Calculated properties

RPBE run on Si dangling bond back-bonded to two Si and one O near the HfO₂/Si(001) interface, 0.6 Å into the Si from interface 2, the lower (001) face of Si against HfO2, total charge 0, reaction: Si• + H2 → Si-H + H (remark: one path at one site in one model; the released atom ends up bonded, not free; the same calculation in HSE06 missed its lab check) finished: initial-state energy, EIS, with the lone neutral dangling bond and H₂ in the gas phase as the energy zero = 0.54 eV, ETS − E(DB⁰) − E(H₂, gas) = 1.29 eV, final-state energy, EFS, with the bare neutral dangling bond and H₂ in the gas phase as the energy zero = 0.49 eV, reaction energy for infinitely separated reactants and products = 1.19 eV
RPBE run on an N dangling bond (backed by two Si) near the interface of Si3N4 on the polar faces of Al0.25Ga0.75N, 1.8 Å into the amorphous Si3N4 from interface 2, the N face, (000-1), of Al0.25Ga0.75N against Si3N4, total charge 0, reaction: among the atoms of N• + H2, a step that breaks N-H and N-H and forms N-Si, N-H and Si-H (remark: one path at one site in one model; not checked against measurements) finished: initial-state energy, EIS, with the lone neutral dangling bond and H₂ in the gas phase as the energy zero = -1.46 eV, reaction energy for infinitely separated reactants and products = 0.16 eV
r2SCAN+rVV10 run on Si(001)/Si₄O₅N₂ interface, Si dangling bond (backed by three Si, a model of the Pb1 centre) near the interface, 1.0 Å into the Si from interface 2, total charge 0, reaction: Si• + H2 → Si-H + H (remark: one path at one site in one model; the released atom ends up bonded, not free; the same calculation in HSE06 missed its lab check) finished: initial-state energy, EIS, with the lone neutral dangling bond and H₂ in the gas phase as the energy zero = 0.26 eV, ETS − E(DB⁰) − E(H₂, gas) = 1.20 eV, final-state energy, EFS, with the bare neutral dangling bond and H₂ in the gas phase as the energy zero = 0.73 eV, reaction energy for infinitely separated reactants and products = 1.29 eV
DFT-r2SCAN run on •N≡Ga3 center near the SiO₂ interface with polar GaN surfaces, 0.8 Å into the GaN from interface 2, the N face, (000-1), of GaN against SiO2, total charge 0, reaction: N• + H2 → N-H + H (remark: one path at one site in one model; the reactants have a lower arrangement; not checked against measurements) finished: initial-state energy, EIS, with the lone neutral dangling bond and H₂ in the gas phase as the energy zero = 0.59 eV
DFT-r2SCAN run on Si3≡Si• dangling bond near the Al₂O₃/Si(001) interface, 0.9 Å into the Si from interface 1, the upper (001) face of Si against Al2O3, total charge 0, reaction: Si• + H2 → Si-H + H (remark: one path at one site in one model; the bonds that change differ from those named; the released atom ends up bonded, not free; the same calculation in HSE06 missed its lab check) finished: initial-state energy, EIS, with the lone neutral dangling bond and H₂ in the gas phase as the energy zero = 0.33 eV, ETS − E(DB⁰) − E(H₂, gas) = 1.27 eV, final-state energy, EFS, with the bare neutral dangling bond and H₂ in the gas phase as the energy zero = -0.25 eV, reaction energy for infinitely separated reactants and products = 1.51 eV
HISS run on Ge dangling bond back-bonded to two Ge and one O near the GeO₂/Ge(001) interface, 0.9 Å into the Ge from interface 1, total charge 0, reaction: Ge• + H2 → Ge-H + H (remark: one path at one site in one model; the released atom ends up bonded, not free; not checked against measurements) finished: initial-state energy, EIS, with the lone neutral dangling bond and H₂ in the gas phase as the energy zero = 0.35 eV, ETS − E(DB⁰) − E(H₂, gas) = 1.65 eV, reaction energy for infinitely separated reactants and products = 1.45 eV
DFT-HSE06 run on Ga3≡N• dangling bond near the HfO₂/GaN(0001) interface, 1.1 Å into the GaN from interface 2, the N face, (000-1), of GaN against HfO2, total charge 0, reaction: N• + H2 → N-H + H (remark: one path at one site in one model; the released atom ends up bonded, not free; may include a change elsewhere in the stack; the start is hardly a minimum; not checked against measurements) finished: initial-state energy, EIS, with the lone neutral dangling bond and H₂ in the gas phase as the energy zero = 0.77 eV
RPBE run on C dangling bond (backed by three Si, a C adatom over a second-layer C) near the interface of SiO2 on the polar faces of 4H-SiC, 0.5 Å into the amorphous SiO2 from interface 1, the Si face, (0001), of 4H-SiC against SiO2, total charge 0, reaction: C• + H2 → C-H + H (remark: one path at one site in one model; the released atom ends up bonded, not free; the same calculation in HSE06 missed its lab check) finished: initial-state energy, EIS, with the lone neutral dangling bond and H₂ in the gas phase as the energy zero = 0.31 eV, ETS − E(DB⁰) − E(H₂, gas) = 0.84 eV, final-state energy, EFS, with the bare neutral dangling bond and H₂ in the gas phase as the energy zero = -1.53 eV, reaction energy for infinitely separated reactants and products = 0.13 eV
HISS run on an As dangling bond (backed by two Ga and one As) near the interface of Al2O3 on As-terminated GaAs(001), 1.2 Å into the GaAs from interface 1, the upper As-terminated (001) face of GaAs against Al2O3, total charge 0, reaction: As• + H2 → As-H + H (remark: one path at one site in one model; the dangling bond's spin starts on another atom; the released atom ends up bonded, not free; not checked against measurements) finished: initial-state energy, EIS, with the lone neutral dangling bond and H₂ in the gas phase as the energy zero = -0.26 eV, final-state energy, EFS, with the bare neutral dangling bond and H₂ in the gas phase as the energy zero = -0.22 eV, reaction energy for infinitely separated reactants and products = 1.57 eV
r2SCAN+rVV10 run on Si dangling bond backed by two Si and one Ge near the interface of the HfO₂/SiO₂ stack on Si₀.₅Ge₀.₅(001) strained to Si, 0.5 Å into the Si0.5Ge0.5 from interface 1, the upper (001) face of Si0.5Ge0.5 against SiO2, total charge 0, reaction: Si• + H2 → Si-H + H (remark: one path at one site in one model; the bonds that change differ from those named; the released atom ends up bonded, not free; the same calculation in HSE06 missed its lab check) finished: initial-state energy, EIS, with the lone neutral dangling bond and H₂ in the gas phase as the energy zero = -0.35 eV, ETS − E(DB⁰) − E(H₂, gas) = 1.10 eV, final-state energy, EFS, with the bare neutral dangling bond and H₂ in the gas phase as the energy zero = -0.14 eV, reaction energy for infinitely separated reactants and products = 1.18 eV
DFT-HSE06 run on Ge dangling bond backed by two Si and one Ge near the interface of SiO₂ on relaxed Si₀.₅Ge₀.₅(001), 0.5 Å into the Si0.5Ge0.5 from interface 2, total charge 0, reaction: Ge• + H2 → Ge-H + H (remark: one path at one site in one model; the released atom ends up bonded, not free; this method missed its lab check) finished: initial-state energy, EIS, with the lone neutral dangling bond and H₂ in the gas phase as the energy zero = 0.01 eV, ETS − E(DB⁰) − E(H₂, gas) = 1.49 eV, reaction energy for infinitely separated reactants and products = 1.36 eV
RPBE run on As dangling bond (backed by one Al, one Ga and one In) near the interface of Al₂O₃ on As-terminated In₀.₅Ga₀.₅As(001), 1.1 Å into the In0.5Ga0.5As from interface 1, the upper As-terminated (001) face of In0.5Ga0.5As against Al2O3, total charge 0, reaction: As• + H2 → As-H + H (remark: one path at one site in one model; the released atom ends up bonded, not free; not checked against measurements) finished: initial-state energy, EIS, with the lone neutral dangling bond and H₂ in the gas phase as the energy zero = 0.68 eV, ETS − E(DB⁰) − E(H₂, gas) = 1.38 eV, final-state energy, EFS, with the bare neutral dangling bond and H₂ in the gas phase as the energy zero = 0.51 eV, reaction energy for infinitely separated reactants and products = 2.02 eV
r2SCAN+rVV10 run on unsaturated bond on Si coordinated by three O atoms close to where nitrided SiO₂ meets the Si(110) surface, 6.1 Å into the amorphous SiO2 from interface 1, total charge 0, reaction: Si• + H2 → Si-H + H (remark: one path at one site in one model; the same calculation in HSE06 missed its lab check) finished: initial-state energy, EIS, with the lone neutral dangling bond and H₂ in the gas phase as the energy zero = -0.11 eV, ETS − E(DB⁰) − E(H₂, gas) = 0.35 eV, final-state energy, EFS, with the bare neutral dangling bond and H₂ in the gas phase as the energy zero = 0.28 eV, reaction energy for infinitely separated reactants and products = 0.43 eV
DFT-r2SCAN run on dangling-bond center As2O≡In• near the interface between HfO₂ and an In-terminated InAs(001) substrate, 0.3 Å into the InAs from interface 1, the upper cation-terminated (001) face of InAs against HfO2, total charge 0, reaction: In• + H2 → In-H + H (remark: one path at one site in one model; the released atom ends up bonded, not free; an end point may not be fully relaxed; not checked against measurements) finished: initial-state energy, EIS, with the lone neutral dangling bond and H₂ in the gas phase as the energy zero = 0.17 eV, ETS − E(DB⁰) − E(H₂, gas) = 1.47 eV, reaction energy for infinitely separated reactants and products = 2.03 eV
r2SCAN+rVV10 run on a Si dangling bond (backed by three Si) near the interface of Si2N2O on Si(001), 1.0 Å into the Si from interface 2, total charge 0, reaction: Si• + H2 → Si-H + H (remark: one path at one site in one model; the released atom ends up bonded, not free; an end point may not be fully relaxed; the same calculation in HSE06 missed its lab check) finished: initial-state energy, EIS, with the lone neutral dangling bond and H₂ in the gas phase as the energy zero = 0.49 eV, ETS − E(DB⁰) − E(H₂, gas) = 1.28 eV, reaction energy for infinitely separated reactants and products = 1.33 eV
DFT-r2SCAN run on •N≡Ga3 center near the Si₃N₄ interface with polar GaN surfaces, 0.8 Å into the GaN from interface 2, the N face, (000-1), of GaN against Si3N4, total charge 0, reaction: N• + H2 → N-H + H (remark: one path at one site in one model; the released atom ends up bonded, not free; the reactants have a lower arrangement; not checked against measurements) finished: initial-state energy, EIS, with the lone neutral dangling bond and H₂ in the gas phase as the energy zero = 0.35 eV
HISS run on Ge3≡Ge• dangling bond near the HfO₂/Ge(001) interface, 0.7 Å into the Ge from interface 2, the lower (001) face of Ge against HfO2, total charge 0, reaction: Ge• + H2 → Ge-H + H (remark: one path at one site in one model; the released atom ends up bonded, not free; an end point may not be fully relaxed; may include a change elsewhere in the stack; the path dips below its start; not checked against measurements) finished: initial-state energy, EIS, with the lone neutral dangling bond and H₂ in the gas phase as the energy zero = 0.39 eV
DFT-r2SCAN run on O3≡Si• dangling bond near the SiO₂/Si₀.₇₅Ge₀.₂₅(110) interface, with the Si₀.₇₅Ge₀.₂₅ pseudomorphically strained to Si, 4.3 Å into the amorphous SiO2 from interface 2, total charge 0, reaction: Si• + H2 → Si-H + H (remark: one path at one site in one model; the reactants have a lower arrangement; the same calculation in HSE06 missed its lab check) finished: initial-state energy, EIS, with the lone neutral dangling bond and H₂ in the gas phase as the energy zero = 0.31 eV
DFT-r2SCAN run on Ge dangling bond back-bonded to two Ge and one O near the Al₂O₃/Ge(001) interface, 0.9 Å into the Ge from interface 1, the upper (001) face of Ge against Al2O3, total charge 0, reaction: Ge• + H2 → Ge-H + H (remark: one path at one site in one model; the released atom ends up bonded, not free; not checked against measurements) finished: initial-state energy, EIS, with the lone neutral dangling bond and H₂ in the gas phase as the energy zero = 0.03 eV, ETS − E(DB⁰) − E(H₂, gas) = 0.67 eV, reaction energy for infinitely separated reactants and products = 1.55 eV
HISS run on a Ga dangling bond (backed by three As) near the interface of HfO2 on GaAs(110), 1.0 Å into the GaAs from interface 1, the upper (110) face of GaAs against HfO2, total charge 0, reaction: Ga• + H2 → Ga-H + H (remark: one path at one site in one model; the H2 is bound to the site; the released atom ends up bonded, not free; an end point may not be fully relaxed; not checked against measurements) finished: initial-state energy, EIS, with the lone neutral dangling bond and H₂ in the gas phase as the energy zero = 0.41 eV, ETS − E(DB⁰) − E(H₂, gas) = 1.19 eV, reaction energy for infinitely separated reactants and products = 1.33 eV
RPBE run on Ge3≡Ge• dangling bond near the SiO₂/Ge(001) interface, 1.1 Å into the Ge from interface 2, total charge 0, reaction: Ge• + H2 → Ge-H + H (remark: one path at one site in one model; not checked against measurements) finished: initial-state energy, EIS, with the lone neutral dangling bond and H₂ in the gas phase as the energy zero = 0.02 eV, reaction energy for infinitely separated reactants and products = 1.77 eV
r2SCAN+rVV10 run on Si3≡Si• dangling bond near the HfSiO₄/Si(001) interface, 0.6 Å into the Si from interface 1, the upper (001) face of Si against HfSiO4, total charge 0, reaction: Si• + H2 → Si-H + H (remark: one path at one site in one model; the released atom ends up bonded, not free; the same calculation in HSE06 missed its lab check) finished: initial-state energy, EIS, with the lone neutral dangling bond and H₂ in the gas phase as the energy zero = -0.03 eV, ETS − E(DB⁰) − E(H₂, gas) = 1.00 eV, reaction energy for infinitely separated reactants and products = 1.21 eV
HISS run on a Ga dangling bond (backed by two Sb and one O) near the interface of Al2O3 on Ga-terminated GaSb(001), 0.2 Å into the GaSb from interface 1, the upper cation-terminated (001) face of GaSb against Al2O3, total charge 0, reaction: Ga• + H2 → Ga-H + H (remark: one path at one site in one model; the released atom ends up bonded, not free; not checked against measurements) finished: initial-state energy, EIS, with the lone neutral dangling bond and H₂ in the gas phase as the energy zero = 0.24 eV, ETS − E(DB⁰) − E(H₂, gas) = 1.74 eV, reaction energy for infinitely separated reactants and products = 1.49 eV
LC-ωPBE run on Ga3≡N• dangling bond near the Al₂O₃/GaN(0001) interface, 1.1 Å into the GaN from interface 2, the N face, (000-1), of GaN against Al2O3, total charge 0, reaction: N• + H2 → N-H + H (remark: one path at one site in one model; the start was held apart, and is no minimum; the released atom ends up bonded, not free; not checked against measurements) finished: initial-state energy, EIS, with the lone neutral dangling bond and H₂ in the gas phase as the energy zero = 0.71 eV